With PBEsol + Boltzmann transport with a constant mean free path, we obtain for PdHg in P2_13 (r2SCAN structure) (remark: not checked against measurements) a transverse orbital magnetoresistance Δρ/ρ (averaged over three axes, with field times mean free path at 100 T nm) of 2.6 %, a transverse orbital magnetoresistance Δρ/ρ (averaged over three axes, with field times mean free path at 1000 T nm) of 64 %, a longitudinal orbital magnetoresistance Δρ/ρ (averaged over three axes, with field times mean free path at 100 T nm) of 1.8 % and a longitudinal orbital magnetoresistance Δρ/ρ (averaged over three axes, with field times mean free path at 1000 T nm) of 40 %. Calculations on the etch step (*O)3Si(OH) + HF(g) → (*O)3SiF + H2O(g) (HF replacing OH, with a neighbouring group of the surface as the proton's relay) on α-quartz SiO2(10-10) with 7.6 vicinal silanols per nm² (1.31 nm² cell) with rev-vdW-DF2//r²SCAN+rVV10 (remark: r2SCAN+rVV10 missed its lab check on barriers; a higher saddle may lie on the way) yield an activation barrier (from the adsorbed state) of 1.75 eV, a transition-state energy (relative to the separated reactants) of 1.12 eV, a reverse barrier (from the adsorbed products) of 1.40 eV and an overall barrier (largest rise from any state to a later one, desorption included) of 1.75 eV.